Simulation summary

SevenNet-l3i5 (machine-learned potential) predicts that Sr4PbTeSe4 in I4/m has a ΔE$_{f}$ of -1.70 eV per atom.